DFT results

When a nearest-neighbor La_Hf–Hᵢ pair in HZO (HfZrO₄) (Pc) (polar orthorhombic phase, Hf and Zr in alternate (001) planes, charge -2, C1 symmetry, local vibrational mode: the 3rd highest of 3) is calculated with PBEsol at r2SCAN's lattice, the harm. freq. is 1118 cm^-1.
When GaN(10-10), with one OH on each top Ga and one H on each top N, after adsorbing 8.1 HF per nm² (0.99 nm² cell) is calculated with r2SCAN+rVV10 (remark: a rebuilt layer, which a real surface needn't reach), the surface-modification-induced change in vacuum level relative to the electrostatic potential at the slab center is -1.20 eV.